DFT results

Tl2CdF4 (space group I4/mmm) by HSEsol -> formation energy -1.95 eV per atom